First-principles data

With DFT-r2SCAN, we obtain for a (100)-oriented surface of yttrium hafnium zirconium nitride (YHf₂Zr₃N₆) (C2/m) (13.7 Å thick layer) an average distance from each atom to its closest neighbor of 2.225 Å, a vertical distance between the film's topmost and bottommost nuclei of 11.67 Å and a separation of the closest pair of atoms of 2.101 Å. With DFT-HSE06, we obtain for a substitutional Cr impurity at the Cu site (site 1 of 2) in Cu₃PS₄ (Pmn2₁) (x_Cr = 16.7%) a theoretical widest band gap in the vicinity of the Fermi level of 1.514 eV, a theoretical electronic gap between occupied and empty levels of 1.514 eV, a total magnetic moment per cell of 5 μ_B and a maximum local spin moment of 4.007 μ_B.